Computed values

Calculations on MoMn3Se4 (space group P-43m, No. 215) (with the lattice vectors of MoMn3Te4) with SOGGA (remark: doubtful) yield an average DOS within approximately ±0.2 eV of the Fermi level of 0.668 states/eV per atom, a spin polarisation of the electronic states near the Fermi level of -79.04 % and a maximum site-projected spin moment of 3.697 μB.
With HSE06, we obtain for Hf2Pt6C (space group Fm-3m, No. 225) (with the lattice vectors of Hf2Rh6C) an average DOS within approximately ±0.2 eV of the Fermi level of 0.438 states/eV per atom.
Calculations on Cd3Hg3Se5Te (space group C2/m, No. 12) (with the lattice vectors of Zn3Hg3Se5Te) with HSE06 yield a computed Eg of 0.00 eV.
With r2SCAN, we obtain for Sr2OTe (space group P4/nmm) a K0 of 47 GPa.
Calculations on TaW5 (space group C2/m, No. 12) with HSE06 (remark: without LO-TO splitting) yield a maximum zone-center phonon frequency (no LO-TO splitting) of 230 1/cm.
Calculations on Fe4Co3 (space group I4/mmm, No. 139) (pressure: 16 GPa) with r2SCAN yield a magnetic moment per atom of 2.35 Bohr magnetons per atom.
Calculations on zinc thiogallate (space group P-3m1, No. 164) (pressure: 4 GPa) with HSE06+D3 yield a computed smallest valence-to-conduction band gap at the same k-point of 1.835 eV and a mh* (harmonic average over directions) of 0.564 m0.
Calculations on ordered GaAs0.375Sb0.625 (space group R3m, No. 160) (with the lattice vectors of In8As3Sb5) with PBEsol yield an average DOS within approximately ±0.4 eV of the Fermi level of 0.117 states/eV per atom.